DFT (r2SCAN) predicts that Pd8AuBi2 (space group Imm2, #44) has a states at the Fermi level of 0.52 per eV per atom.